DFT results

r2SCAN gives ZnCuBa2O2Se2 [P3m1, no. 156] (at a temperature of 300 K) a phonon frequency below which 50% of the heat is carried for a grain size of 100 nm of 54 1/cm and a phonon frequency below which 90% of the heat is carried for a grain size of 100 nm of 130 1/cm.
r2SCAN gives Y2Te4O11 [C2/c, no. 15] (at a temperature of 600 K) a phonon frequency below which 50% of the heat is carried for a grain size of 100 nm of 51 1/cm and a phonon frequency below which 90% of the heat is carried for a grain size of 100 nm of 228 1/cm.
r2SCAN predicts that Ba2B2O5 [P21/c, no. 14] (at a temperature of 300 K) has a phonon frequency below which 50% of the heat is carried for a grain size of 100 nm of 40 1/cm and a phonon frequency below which 90% of the heat is carried for a grain size of 100 nm of 108 1/cm.
r²SCAN+rVV10 gives Mg2Ba3As4 [C2/m, no. 12] (at a temperature of 600 K) a phonon frequency below which 50% of the heat is carried for a grain size of 100 nm of 50 1/cm and a phonon frequency below which 90% of the heat is carried for a grain size of 100 nm of 106 1/cm.
r2SCAN predicts that GdSF [P4/nmm, no. 129] (at a temperature of 300 K) has a phonon frequency below which 50% of the heat is carried for a grain size of 100 nm of 81 1/cm and a phonon frequency below which 90% of the heat is carried for a grain size of 100 nm of 233 1/cm.
r²SCAN+U gives Sr6NiRu2O12 [C2/m] (at 300 K) a phonon frequency below which 50% of the heat is carried for a grain size of 100 nm of 69 1/cm and a phonon frequency below which 90% of the heat is carried for a grain size of 100 nm of 288 1/cm.
r2SCAN gives Mg3P2 [P42/nmc, no. 137] (at a temperature of 300 K) a phonon frequency below which 50% of the heat is carried for a grain size of 100 nm of 70 1/cm and a phonon frequency below which 90% of the heat is carried for a grain size of 100 nm of 203 1/cm.
r2SCAN gives Cu2O4Se [P21/c, no. 14] (at a temperature of 600 K) a phonon frequency below which 50% of the heat is carried for a grain size of 100 nm of 48 1/cm and a phonon frequency below which 90% of the heat is carried for a grain size of 100 nm of 217 1/cm.
r2SCAN predicts that Be4TeO7 [F-43m] (at 600 K) has a phonon frequency below which 50% of the heat is carried for a grain size of 100 nm of 172 1/cm and a phonon frequency below which 90% of the heat is carried for a grain size of 100 nm of 491 1/cm.
r2SCAN predicts that 2H delafossite GaCuO2 (at a temperature of 600 K) has a phonon frequency below which 50% of the heat is carried for a grain size of 100 nm of 122 1/cm and a phonon frequency below which 90% of the heat is carried for a grain size of 100 nm of 315 1/cm.
r2SCAN predicts that double perovskite IrLuSr2O6 (at a temperature of 300 K) has a phonon frequency below which 50% of the heat is carried for a grain size of 100 nm of 75 1/cm and a phonon frequency below which 90% of the heat is carried for a grain size of 100 nm of 182 1/cm.
r2SCAN gives SbOF3 [P212121, no. 19] (at a temperature of 300 K) a phonon frequency below which 50% of the heat is carried for a grain size of 100 nm of 47 1/cm and a phonon frequency below which 90% of the heat is carried for a grain size of 100 nm of 242 1/cm.
r²SCAN+U+rVV10 gives VHfBr6 [P-31m, no. 162] (at a temperature of 300 K) a phonon frequency below which 50% of the heat is carried for a grain size of 100 nm of 36 1/cm and a phonon frequency below which 90% of the heat is carried for a grain size of 100 nm of 102 1/cm.
r²SCAN+rVV10 gives ZrSe2S [P21/m, no. 11] (at a temperature of 600 K) a phonon frequency below which 50% of the heat is carried for a grain size of 100 nm of 66 1/cm and a phonon frequency below which 90% of the heat is carried for a grain size of 100 nm of 186 1/cm.
r2SCAN predicts that In2Zn5S8 [I-4m2, no. 119] (at a temperature of 600 K) has a phonon frequency below which 50% of the heat is carried for a grain size of 100 nm of 49 1/cm and a phonon frequency below which 90% of the heat is carried for a grain size of 100 nm of 84 1/cm.
r²SCAN+rVV10 predicts that orthorhombic SiP2 [Pbam, no. 55] (at a temperature of 300 K) has a phonon frequency below which 50% of the heat is carried for a grain size of 100 nm of 112 1/cm and a phonon frequency below which 90% of the heat is carried for a grain size of 100 nm of 210 1/cm.
r2SCAN gives ZnLaPO [P4/nmm, no. 129] (at a temperature of 300 K) a phonon frequency below which 50% of the heat is carried for a grain size of 100 nm of 83 1/cm and a phonon frequency below which 90% of the heat is carried for a grain size of 100 nm of 350 1/cm.
r2SCAN predicts that Ca2SeS [R-3m] (at 600 K) has a phonon frequency below which 50% of the heat is carried for a grain size of 100 nm of 97 1/cm and a phonon frequency below which 90% of the heat is carried for a grain size of 100 nm of 181 1/cm.
r²SCAN+U predicts that clinopyroxene MnCaSi2O6 (at a temperature of 600 K) has a phonon frequency below which 50% of the heat is carried for a grain size of 100 nm of 125 1/cm and a phonon frequency below which 90% of the heat is carried for a grain size of 100 nm of 524 1/cm.
r²SCAN+rVV10 gives GeP2 [Pbam] (at 300 K) a phonon frequency below which 50% of the heat is carried for a grain size of 100 nm of 97 1/cm and a phonon frequency below which 90% of the heat is carried for a grain size of 100 nm of 197 1/cm.
r2SCAN predicts that IrRuSrO6 [P312, no. 149] (at a temperature of 600 K) has a phonon frequency below which 50% of the heat is carried for a grain size of 100 nm of 67 1/cm and a phonon frequency below which 90% of the heat is carried for a grain size of 100 nm of 201 1/cm.
r²SCAN+rVV10 predicts that Nb3SeI3Br4 [P3m1, no. 156] (at a temperature of 600 K) has a phonon frequency below which 50% of the heat is carried for a grain size of 100 nm of 36 1/cm and a phonon frequency below which 90% of the heat is carried for a grain size of 100 nm of 76 1/cm.
r²SCAN+U gives Mn3NiCu2O8 [R-3m, no. 166] (at a temperature of 300 K) a phonon frequency below which 50% of the heat is carried for a grain size of 100 nm of 88 1/cm and a phonon frequency below which 90% of the heat is carried for a grain size of 100 nm of 236 1/cm.
r²SCAN+rVV10 predicts that NbP2S6 [P1, no. 1] (at a temperature of 600 K) has a phonon frequency below which 50% of the heat is carried for a grain size of 100 nm of 50 1/cm and a phonon frequency below which 90% of the heat is carried for a grain size of 100 nm of 99 1/cm.
r²SCAN+U predicts that BaVP2O8 [C2/m, no. 12] (at a temperature of 600 K) has a phonon frequency below which 50% of the heat is carried for a grain size of 100 nm of 151 1/cm and a phonon frequency below which 90% of the heat is carried for a grain size of 100 nm of 503 1/cm.
r2SCAN gives Mg5Si2O8F2 [P21/c, no. 14] (at a temperature of 300 K) a phonon frequency below which 50% of the heat is carried for a grain size of 100 nm of 117 1/cm and a phonon frequency below which 90% of the heat is carried for a grain size of 100 nm of 244 1/cm.
r²SCAN+rVV10 predicts that Ba3Al2P4 [C2/c] (at 600 K) has a phonon frequency below which 50% of the heat is carried for a grain size of 100 nm of 38 1/cm and a phonon frequency below which 90% of the heat is carried for a grain size of 100 nm of 182 1/cm.
r²SCAN+rVV10 predicts that CrSiTe3 [R-3, no. 148] (at a temperature of 600 K) has a phonon frequency below which 50% of the heat is carried for a grain size of 100 nm of 50 1/cm and a phonon frequency below which 90% of the heat is carried for a grain size of 100 nm of 82 1/cm.
r²SCAN+U predicts that Sn2MnZnO6 [R3, no. 146] (at a temperature of 600 K) has a phonon frequency below which 50% of the heat is carried for a grain size of 100 nm of 73 1/cm and a phonon frequency below which 90% of the heat is carried for a grain size of 100 nm of 214 1/cm.
r²SCAN+U gives 2H-FeCuO2 (at a temperature of 300 K) a phonon frequency below which 50% of the heat is carried for a grain size of 100 nm of 119 1/cm and a phonon frequency below which 90% of the heat is carried for a grain size of 100 nm of 260 1/cm.
r2SCAN predicts that AgCd2GaO4 [I-42m] (at 300 K) has a phonon frequency below which 50% of the heat is carried for a grain size of 100 nm of 70 1/cm and a phonon frequency below which 90% of the heat is carried for a grain size of 100 nm of 264 1/cm.
r²SCAN+U predicts that SrMgVP2O8 [P-1, no. 2] (at a temperature of 300 K) has a phonon frequency below which 50% of the heat is carried for a grain size of 100 nm of 66 1/cm and a phonon frequency below which 90% of the heat is carried for a grain size of 100 nm of 216 1/cm.